formula, symmetry, case, theory, remark, result
the reactant complex of the gas-phase protolysis ScCl2F + HF → ScClF2 + HCl, -, singlet, ωB97X-D3(BJ), -, entropy change from the isolated reactants at 298 K and 1 bar -123.8 J/(mol K); Hirshfeld charge of the first reactant fragment -0.12 e
a-SiC:H with 42 at.% H (modeled as Si40C44H60), -, "reaction Si-C + HCl → Si-Cl + H-C of one molecule with one Si-C bond, at one typical 1.92 Å bond of the attacked SiC4 unit, leaving-group C attached to 2 H and 2 Si, its other bonds at 103°, 109° and 120° to this one", r2SCAN on r2SCAN+rVV10 geometries, "barely checked against measurements; the glass is a bond-switching model; probably about 0.2 eV too low, to judge by coupled cluster on molecules", barrier height ΔE‡ relative to the infinitely separated molecule and glass 3.12 eV; E_act with respect to the molecule's most favorable state next to the bond 0.43 eV
diamond cubic silicon, Fd-3m, "Bi_Si–In_Si center, charge 0, atom: Si with 3 Si at 2.33 Å and 1 In at 2.49 Å, 2.5 Å from the defect", r2SCAN ΔSCF, such values missed their lab check; one k-point can split like atoms by about 0.3 eV; the frozen core may make Si's shifts 10 to 20% too large, "Si 2p XPS chemical shift relative to the defect-free host -0.49 eV; initial-state component of the silicon 2p XPS chemical shift, referenced to the defect-free host -0.43 eV; core-hole screening component of the silicon 2p XPS chemical shift vs. the defect-free crystal -0.06 eV"
4H-silicon carbide, -, "C_i–O_i center, 4H polytype, charge -2, on the C site with 4 Si at 1.88 to 1.90 Å, atom: O with 1 C at 1.44 Å and 3 Si at 1.86 to 2.01 Å, part of the defect", DFT-r2SCAN, -, O Bader charge q (ground state) -1.49 e
the reaction Ru(acac)(CO)* → Ru(CO)* + acac* on Al/Ru-terminated RuAl(110), -, acac: acetylacetonate, r2SCAN+rVV10//rev-vdW-DF2, the same calculation in rev-vdW-DF2 missed its lab check; the saddle has no imaginary mode on a rigid slab; the slab's lower magnetic state isn't used, Ea from the adsorbed reactant 0.87 eV
bare Ru(0001), -, "one impact of a neutral 35 eV Ar atom, incident along the normal, aimed at a point 0.1 Å from the highest Ru atom, on a line that passes 0.10 Å from Ru at the top and 1.48 Å from Ru 2.0 Å below the top, slab at 0 K, depths below the host's highest atom, negative above it", r2SCAN molecular dynamics, "one trajectory, not a mean", nearest-neighbor distance dNN of the projectile at 34.6 fs 2.34 Å; nearest-neighbor distance dNN of the projectile at 44.6 fs 3.30 Å; nearest-neighbor distance dNN of the projectile at 54.3 fs 3.71 Å; nearest-neighbor distance dNN of the projectile at 63.9 fs 4.18 Å
gas-phase Al(N(CH3)2)3 + Br -> Al(CH3NCH2)(N(CH3)2)2 + HBr, -, -, collision-limit rate theory on PW6B95-D3(BJ)//ωB97X-D3(BJ), "no saddle was found, and the real rate may be far lower; the pair may be trapped as a complex", base-10 logarithm of an upper limit to the limiting high-pressure rate constant k∞ in cm³ molecule⁻¹ s⁻¹ at 100 °C -9.6; base-10 logarithm of an upper limit to the limiting high-pressure rate constant k∞ in cm³ molecule⁻¹ s⁻¹ at 200 °C -9.5; base-10 logarithm of an upper limit to the limiting high-pressure rate constant k∞ in cm³ molecule⁻¹ s⁻¹ at 300 °C -9.4; base-10 logarithm of an upper limit to the limiting high-pressure rate constant k∞ in cm³ molecule⁻¹ s⁻¹ at 400 °C -9.4
gaseous NiHCl2I, -, -, r2SCAN-D4//ωB97X-D3(BJ), "spin-contaminated; a species has a lower, rearranged form", ET − ES -0.2 kJ/mol
BPSG with an atomic ratio B:P:Si = 3:2:14 (modeled as Si28B6P4O75), -, "reaction Si-O + H2S → Si-SH + H-O of one molecule with one Si-O bond, single site chosen for a low-energy product: bond length 1.6 Å, Si under attack bound to 4 O, departing O bound to 1 B and 1 Si with a bond angle of 140°", r2SCAN on r2SCAN+rVV10 geometries, not checked against measurements; the glass is a bond-switching model, energy of the unreacted molecule adjacent to the bond vs. the isolated molecule and guest-free glass -0.06 eV
"initially bare MgO(100), with O replaced by 2 Cl at 2.8 per nm²", -, "recoil ejection of Mg from the surface, Mg kicked along the outward surface normal, bonded by 1 Mg-O and 3 Mg-Cl bonds, 0.40 Å beneath the topmost atom, 1.41 nm² supercell, T = 0 K", RPBE on r2SCAN geometries, not checked against measurements, unrelaxed removal energy of neutral Mg (all atoms fixed) 8.42 eV
N on O's site in amorphous In-Zn oxide (In:Zn = 1:2), -, "at an O site originally bonded to Zn at 1.94 Å, In at 2.17 Å, In at 2.17 Å, Zn at 2.32 Å", DFT-HSE06, "a learned potential made the glass; not checked against measurements, and a related check on crystals missed; one site in one model; includes a lasting rearrangement of the glass", (−/+) defect level above the top of the valence band 1.43 eV
alpha-Al2O3, R-3c, "Mg on Al's site next to Mg on Al's site, charge 0, spin 1, about Ci symmetry, nucleus: O with 3 Al at 1.85 to 1.93 Å and 1 Mg at 2.04 Å, 2.55 Å from the atom with the most spin, mean of 2 alike", r2SCAN on HSE06 geometries, in a test radical the isotropic part was over 25% off the all-electron value, ¹⁷O Fermi contact term -4.11 MHz; anisotropic ¹⁷O hyperfine coupling constant b (A∥ = a + 2b) -4.92 MHz